Calculated properties

a-Se-S-As (14 at.% S and 10 at.% As, balance Se) by r2SCAN+rVV10 (remark: a learned potential made the glass) -> ε∞ 7.20, zero-frequency dielectric constant 9.35
a-Ta-Hf-Y-O (cation ratio Ta:Hf:Y = 44:32:24) by r2SCAN+rVV10 (remark: a learned potential made the glass) -> ε∞ 4.38, zero-frequency dielectric constant 21.1